Task: estimate the DFT (PBEsol) result for Eu3In2P4 (Pnnm).
Answer: spin moment of Eu 6.70 μB

Q: What does LAK give for europium hexaboride (EuB6) (Pm-3m)?
A: The spin moment of Eu is 6.77 μB.

Task: estimate the DFT (PBEsol) result for EuGa2Se4 (Fddd).
Answer: spin moment of Eu 6.79 μB

Task: estimate the r2SCAN+rVV10 result for EuCd2P2 (P-3m1).
Answer: spin moment of Eu 6.82 μB

Task: estimate the revPBE+D3 result for rocksalt europous oxide.
Answer: spin moment of Eu 6.58 μB
Experimentally, it has an ordered moment of 6.9 μB (rock salt, for Eu).

Task: estimate the rVV10 result for orthorhombic europium manganite.
Answer: spin moment of Eu 6.25 μB and spin moment of Mn 2.74 μB

Task: estimate the DFT (PBE) result for CdEuGeSe4 (Ama2).
Answer: spin moment of Eu 6.78 μB

Q: What does vdW-DF3-opt2 give for europium(II) titanate (EuTiO3) (Pm-3m)?
A: The spin moment of Eu is 6.61 μB.

Q: What does DFT (PBEsol) give for Eu3Fe5O12 (Ia-3d)?
A: The spin moment of Eu is 6.13 μB and the spin moment of Fe is 3.13 μB.

Q: What does BLYP give for EuKS4Si (P2_1)?
A: The spin moment of Eu is 6.41 μB.

Q: What does PBE+D3 give for KEuGeS4 (P21)?
A: The spin moment of Eu is 6.37 μB.

Q: What does r2SCAN0 give for europium(III) tungstate (Eu2W3O12) (C2/c)?
A: The spin moment of Eu is 5.92 μB.

Q: What does r2SCAN+D3 give for As2EuIn2 (P6_3/mmc)?
A: The spin moment of Eu is 6.86 μB.

Task: estimate the DFT-LDA result for EuGeLi2S4 (I-42m).
Answer: spin moment of Eu 6.75 μB

Task: estimate the DFT (PBE) result for EuKPSe4 (P2_1/m).
Answer: spin moment of Eu 6.78 μB

Q: What does r2SCAN+D3 give for EuGeS4Zn (Fddd)?
A: The spin moment of Eu is 6.81 μB.

Task: estimate the DFT (PBEsol) result for rocksalt europium monoselenide.
Answer: spin moment of Eu 6.71 μB
When it is measured, the ordered moment is 6.96 μB (NaCl type, for Eu, extrapolated to 0 K).

Q: What does LAK give for trieuropium tetrasulfide (Eu3S4) (I-43d)?
A: The spin moment of Eu is 6.48 μB.

Task: estimate the r2SCAN0 result for EuIr2Si2 (I4/mmm).
Answer: spin moment of Eu 6.88 μB

Q: What does r2SCAN+D4 give for monazite europium orthophosphate?
A: The spin moment of Eu is 6.00 μB.

Q: What does DFT (PBEsol) give for Ba2EuO6Sb (Fm-3m)?
A: The spin moment of Eu is 5.90 μB.

Q: What does r2SCAN+D3 give for tetragonal europium(III) vanadate (I4_1/amd)?
A: The spin moment of Eu is 5.93 μB.

Q: What does r2SCANh give for EuGeK2Se5 (P2_1/c)?
A: The spin moment of Eu is 6.91 μB.

Task: estimate the r2SCAN+rVV10 result for orthorhombic europic fluoride.
Answer: spin moment of Eu 5.90 μB